Crystal & Case & Functional & Remark & log10(equilibrium coverage) of the molecularly adsorbed species at 250 °C, as a fraction of sites and with reactions neglected \\
\hline
pristine TiN(100) & tris(cyclopentadienyl)lanthanum adsorbed on a full inhibitor layer of butanethiol (bound by BuSH → C4H9S* + ½ H2; 5.6 per nm²), less one molecule per cell,, 1.78 nm² periodic slab, gas held at 10 Pa & transition-state theory on optB88-vdW//r²SCAN+rVV10 & not checked against measurements; the reference layer relaxed to a lower form; with estimated vibrations & -3.1 \\
bare ruthenium(0001) & bis(cyclopentadienyl)cobalt adsorbed on a full inhibitor layer of (dimethylamino)trimethylsilane (bound by SiMe3(NMe2) → SiC5H14N* + ½ H2; 1.9 per nm²), 1.57 nm² periodic slab, gas held at 10 Pa & transition-state theory on r²SCAN+rVV10 & not checked against measurements; with estimated vibrations & -7.2 \\
hydroxylated monoclinic HfO2(-111), with 2.3 terminal OH and 2.3 bridging OH per nm² & HfCl4 adsorbed on a full inhibitor layer of butanethiol (bound by BuSH + OH* → C4H9S* + H2O; 3.8 per nm²), 1.31 nm² cell, gas at 10 Pa & transition-state theory on optB88-vdW//r²SCAN+rVV10 & not checked against measurements; it binds more strongly between the inhibitors; rates may be too high at low temperature; with estimated vibrations & -4.7 \\
bare tungsten(110) & H2O adsorbed on a full inhibitor layer of butyl(dimethylamino)dimethylsilane (bound by SiMe2(nBu)(NMe2) → SiC8H20N* + ½ H2; 2.0 per nm²), 1.48 nm² periodic slab, gas held at 10 Pa & transition-state theory on rev-vdW-DF2//r²SCAN+rVV10 & r2SCAN+rVV10 missed its lab check on layers' densities and losses & -10.2 \\
model SiOCH: methylated a-SiO2, 2.8 Si-CH3 nm⁻², 1.4 OH nm⁻² & triisobutylaluminium adsorbed on a full inhibitor layer of (dimethylamino)trimethylsilane (bound by SiMe3(NMe2) + H* → SiC3H9* + C2H7N; 0.7 per nm²), 1.45 nm² periodic slab, gas held at 10 Pa & transition-state theory on r²SCAN+rVV10 & not checked against measurements; one patch of a glass that a learned potential made; the slab may have a lower form; with estimated vibrations & -8.3 \\